crystal	space group	case	method	remark	result
monoclinic HfO2	P21/c	C on O's site, on the O site with 4 Hf neighbours at a mean 2.20 Å, net spin 1 μB at charge +1 and 0 μB at charge 0, in a metastable form at charge +1	DD-r2SCAN	one charge is never the lowest (negative U); such values missed their lab check	emission FWHM at 0 K for electron capture in charge state +1 0.53 eV
vanadium disilicide	P6₂22	-	PBEsol on rescaled r2SCAN geometries	not checked against measurements	bulk Sharvin conductance per unit area in the [0001] direction at 300 K 0.437 ×10¹⁵ S/m²
cyclo-C(CHCH₃)CHCH(O)CHCHCH adsorbed on Mo(111)	-	-	optB88-vdW//rev-vdW-DF2	the same calculation in rev-vdW-DF2 missed its lab check	formation energy E_f with respect to gaseous CH₄, H₂O and H₂ 5.35 eV
F⁻ production by DEA to gas-phase BF(OH₂) with B(OH₂) as the neutral fragment	-	-	PBE0-D3(BJ)//ωB97X-D3(BJ)	not checked against measurements; the neutral has a lower form	thermodynamic threshold energy at 0 K 4.16 eV
hafnium-doped R3m InGaZnO₄ with a dopant concentration of 3.1×10²¹ cm⁻³ (25% of the indium sites)	-	crystal with separate Ga and Zn layers, neutral dopants in a periodic supercell, undoped r2SCAN lattice parameters, without SOC	DFT-r2SCAN	the same calculation in HSE06 missed its lab check	cc component of the optical mass tensor for undoped host bands rigidly filled to the same electron density 1.01 m_0; optical effective mass for E ⊥ c (pure host, rigid bands, equal electron count) 0.561 m_0
low-density non-crystalline InGaZnO₄ (mass density 4.75 g/cm³)	-	Zn atom (with a share of the trapped electrons; neighbours O at 1.96, 2.05 and 2.05 Å; nearest metal In at 2.70 Å; 3.64 Å from the defect) at interstitial H (charge -1; as a hydroxyl; nearest metals Zn at 2.5 Å, In at 2.9 Å, Ga at 3.3 Å, Ga at 3.4 Å and Zn at 3.6 Å)	r2SCAN ΔSCF	not checked against measurements; a learned potential made the glass; it may ionize in a larger cell; metals trap two of the electrons, and in HSE06 such forms are almost never as stable as charge +1; without the cell's charged background, about 0.2 eV higher per unit of positive charge	zinc 2p core-level binding energy minus its mean value in the film without defects -0.26 eV
S/Rh(111)	-	1.8 S/nm², most stable site	rev-vdW-DF2	-	vibrational wavenumber of S in the frozen host (lowest of its three modes) 232 cm^-1; frequency ν of the second stiffest of the three localized S modes with the host held fixed 237 cm^-1; S vibrational frequency (highest of three modes, frozen lattice) 347 cm^-1
N₂H₄ on Ru(0001) in the presence of preadsorbed acac (1.9 ligands/nm²)	-	1.59 nm² cell, acac: acetylacetonate	optB88-vdW//rev-vdW-DF2	the same calculation in rev-vdW-DF2 missed its lab check on clean surfaces; the clean surface's cell may differ in width	change in adsorption energy relative to the clean surface (positive = weaker binding) -0.64 eV